Simulation summary

Q: What does r²SCAN give for CsRb<sub>2</sub>K<sub>2</sub>ReO<sub>6</sub> (C2/m, No. 12)?
A: The volume is 18.4 Å³/atom.